DFT results

We ran PET-MAD-S 1.6 (machine-learned potential) on Zn2CdCa3N2As2 (Pm, monoclinic) (remark: doubtful: the cell and its end members may not have kept one structure) and found that its enthalpy of mixing ΔH_mix from the P21/m end members Ca2ZnNAs and Cd2ZnNAs is -27.63 meV/atom.